Simulation summary

Q: What does DFT-r2SCAN give for intermetallic CaCd2Ag2 [I4/mmm]?
A: The electronic density of states near the Fermi level (within about 0.2 eV) is 0.434 states/eV per atom, the ħω_p (directional average) is 6.400 eV, the free-carrier plasma energy in the ab plane is 6.178 eV, the Drude plasma energy ħω_p along the c axis is 6.823 eV, the directionally averaged resistivity–mean free path product is 11.33 10⁻¹⁶ Ω m² and the ab-plane ρ × λ is 11.94 10⁻¹⁶ Ω m².

Task: estimate the DFT-HSE06 result for Sr2TaNbO7 (strontium tantalum niobium oxide) [Cm] (-1.5% biaxial strain in the (001) plane).
Answer: calculated E_gap 5.85 eV

Q: What does HSE06+BSE give for YSc3O8 (yttrium scandium oxide) [Cm]?
A: The Eb (lowest direct exciton) is 0.983 eV, the EX (lowest bright state) is 4.478 eV and the refractive index at 589 nm including excitonic effects is 2.134.

Task: estimate the optB88-vdW+U result for Hg3S2Te [P3m1].
Answer: mean atomic volume 29.9 Å³/atom